* MnFeInGa (Pmmm): optB88-vdW net spin moment 1.2 μB per atom
* CoCrTa2 (Fm-3m, no. 225): PBEsol net spin moment 0.3 μB per atom
* NiIrBa2O6 (Fm-3m, no. 225), +3% biaxial strain parallel to (001), zero out-of-plane strain: HSE06 (remark: doubtful: two programs disagree under PBEsol) net spin moment 0.5 μB per atom
* NiMnO2 (Cmmm, no. 65), at 4 gigapascals: PBEsol net spin moment 1.1 μB per atom
* gamma′-Co3Ti, +1.5% biaxial strain parallel to (001), zero out-of-plane strain: LDA (VWN) net spin moment 0.6 μB per atom
* VWS3Se (P3m1, no. 156), +1.5% biaxial strain parallel to (0001), zero out-of-plane strain: PBEsol net spin moment 0.1 μB per atom
* VHf2S3Se3 (P3m1, no. 156): HISS net spin moment 0.1 μB per atom
* Ni4CoFeTa2 (Cmmm, no. 65): r2SCAN net spin moment 0.4 μB per atom